Hg1 S3 Te1 Zn3 (space group #8), +0.75% uniaxial strain along [001]; DFT (PBEsol); lattice constant a 14.92 Å; lattice constant b 3.946 Å; lattice constant c 6.942 Å; density 5.679 g/cm³; mean distance to the nearest neighbour 2.406 Å; shortest distance from S to its first shell of neighbours 2.350 Å
Ge1 P2 Yb1 (space group #156), at 2 GPa; DFT (PBEsol); lattice constant a 4.296 Å; lattice constant c 5.502 Å; density 5.808 g/cm³; mean distance to the nearest neighbour 2.503 Å; shortest distance from P to its first shell of neighbours 2.380 Å; longest distance from P to its first shell of neighbours 2.802 Å